NiAs-type TiSe in P6_3/mmc / r2SCAN meta-GGA / N(E) within ~0.2 eV of EF 0.648 states/eV per atom / average Fermi velocity 2.482 10⁵ m/s
AgSnInSe3 in Cmcm, (110) surface, 11.3 Å film / r2SCAN meta-GGA / surface energy σ 0.4 J m⁻²
Ga2Al3PSb3As in C2 / r2SCAN meta-GGA / atomic volume 26 Å³ per atom
Al2Ir3Mn in P4/mmm / r2SCAN meta-GGA / N(E) within ~0.4 eV of EF 0.301 states/eV per atom / largest single-site spin moment (m_max) 3.919 μ_B